DFT results

formula & symmetry & case & method & remark & result \\
\hline
In$_{2}$HfO$_{5}$ & Cmcm, no. 63 & - & DFT-HSE06 & - & unit-cell parameter a 3.943 Å; length of lattice vector b 10.75 Å; c lattice constant 10.75 Å; density 7.111 g cm⁻³; avg. NN distance r$_{NN}$ 2.057 Å; shortest interatomic contact 2.003 Å \\
La3Ag4Sn2Ge2 & C2/m & - & MACE-MPA-0 (machine-learned potential) & without LO-TO splitting & highest Γ-point phonon frequency 197 cm^-1 \\
Ni$_{4}$Pd$_{2}$InSn & Amm2, no. 38 & - & OFR2 & doubtful: it includes the strain energy of another functional's geometry & ΔE$_{mix}$ vs. P-6m2 Ni$_{6}$InSn and P-6m2 Pd$_{6}$InSn 35.90 meV per atom \\
Fe$_{4}$Co$_{3}$ & I4/mmm, no. 139 & (100) facet, film 7.0 angstroms in thickness & DFT (LDA) & - & workfunction 3.81 eV \\
TiVRuSn & F-43m & (110) surface, 4.4 Å film & DFT-PBEsol & - & specific surface energy 1.90 J/m^2 \\
Mg$_{3}$Zn$_{2}$In & P4/mmm, no. 123 & (110) facet, film 6.9 angstroms in thickness & r2SCAN+SOC & doubtful: it includes the strain energy of another functional's geometry & specific surface energy 0.74 J/m^2 \\
MoNiCu$_{2}$ & P4mm, no. 99 & - & DFT-PBEsol & - & mean atomic volume 12.1 A^3/atom \\
Nb$_{2}$Co$_{3}$Zn$_{2}$ & R-3m, no. 166 & - & DFT-PBEsol & - & lowest ω$_{opt}$(Γ) (< 0 if imaginary) 107.2 cm^-1 \\
Sc$_{4}$Cu$_{2}$ZnAl & R-3m, no. 166 & (11-20) facet, film 11.6 angstroms in thickness & r2SCAN+rVV10 & - & specific surface energy 1.57 J/m^2 \\
TiCo$_{4}$Au & F-43m, no. 216 & Ag$_{Au}$, 1/4 substitution & PET-OMat-S (machine-learned potential) & - & substitution energy 0.62 eV \\
Ta$_{2}$NbGa$_{2}$ & P4/mbm, no. 127 & - & SevenNet-l3i5 (machine-learned potential) & - & E$_{f}$ -0.30 eV/atom \\
Sc8C2O & C2/m & - & DFT-HSE06 & - & N(E) within ~0.4 eV of E$_{F}$ 0.776 states/eV per atom \\
NiSn4Sb5 & Fmmm & - & PBEsol+DMFT & - & largest lasting magnetic moment of any d shell in the paramagnetic regime 0.102 Bohr magnetons; largest instantaneous d-shell magnetic moment 0.987 Bohr magnetons; quasi-particle mass in units of the bare band mass 1.118 \\
Pd$_{3}$CuIn$_{2}$ & P4/mmm, no. 123 & (101) facet, film 9.2 angstroms in thickness & DFT-HSE06 & - & calculated band gap E$_{g}$ 0.00 eV \\
CsTbS2 & R-3m & (11-20) surface, 4.1 Å film & DFT-PBEsol & - & magnetic moment per atom 1.50 μB per atom \\
B2 PdAl & - & Cu$_{Al}$, 1/16 substitution & MS1 & - & N(E) within ~0.4 eV of E$_{F}$ 0.322 states/eV per atom \\